Q: What does r2SCAN meta-GGA give for monoclinic U7Si2P in Cm (remark: the magnetic order is undecided)?
A: The maximum on-site magnetic moment is 2.36 μB, the μ_0M is 0.31 T, the Fermi-level spin polarization magnitude is 3 % and the energy by which FM order is favored over the best competing order is 1 meV per magnetic atom.

Q: What does r2SCAN+rVV10 give for cubic KRuO3 in Pm-3m?
A: The maximum on-site magnetic moment is 1.21 μB, the μ_0M is 0.00 T and the energy by which FM order is favored over the best competing order is -209 meV per magnetic atom.

Task: estimate the r2SCAN+U+rVV10 result for orthorhombic Ba4FeO5 in Pmmm.
Answer: maximum on-site magnetic moment 3.38 μB, μ_0M 0.00 T and energy by which FM order is favored over the best competing order -89 meV per magnetic atom

Q: What does r2SCAN+U give for Pb2FeVO6 in Amm2?
A: The maximum on-site magnetic moment is 3.86 μB, the μ_0M is 0.00 T and the energy by which FM order is favored over the best competing order is -237 meV per magnetic atom.

Q: What does r2SCAN meta-GGA give for Na2MnS6 in R-3?
A: The maximum on-site magnetic moment is 2.79 μB, the μ_0M is 0.00 T and the energy by which FM order is favored over the best competing order is -47 meV per magnetic atom.

Task: estimate the r2SCAN+U result for monoclinic Fr2MnTeO6 in C2/m.
Answer: maximum on-site magnetic moment 2.60 μB, μ_0M 0.00 T and energy by which FM order is favored over the best competing order -6 meV per magnetic atom

Q: What does r2SCAN meta-GGA give for tetragonal Mn4Ir4H in P4/mmm?
A: The maximum on-site magnetic moment is 3.45 μB, the μ_0M is 0.00 T, the Fermi-level spin polarization magnitude is 0.0 % and the energy by which FM order is favored over the best competing order is -174.1 meV per magnetic atom.

Task: estimate the r2SCAN+U result for monoclinic NaCo3O6 in Cm.
Answer: maximum on-site magnetic moment 1.04 μB, μ_0M 0.00 T and energy by which FM order is favored over the best competing order -16 meV per magnetic atom

Task: estimate the r2SCAN+U result for KMnAuCl6 in I-4.
Answer: maximum on-site magnetic moment 4.24 μB, μ_0M 0.00 T and energy by which FM order is favored over the best competing order -22.4 meV per magnetic atom

Task: estimate the r2SCAN meta-GGA result for tetragonal Mn2Fe2Zn in P4/nmm.
Answer: maximum on-site magnetic moment 3.64 μB, μ_0M 0.00 T, Fermi-level spin polarization magnitude 0.0 % and energy by which FM order is favored over the best competing order -100 meV per magnetic atom

Task: estimate the DFT (PBE) result for orthorhombic NaMnCrO4 in Imma.
Answer: maximum on-site magnetic moment 2.50 μB, μ_0M 0.00 T and energy by which FM order is favored over the best competing order -19 meV per magnetic atom

Q: What does r2SCAN meta-GGA give for hexagonal CeNiGe in P6_3/mmc (remark: the magnetic order is undecided)?
A: The maximum on-site magnetic moment is 0.40 μB, the μ_0M is 0.00 T and the energy by which FM order is favored over the best competing order is -2 meV per magnetic atom.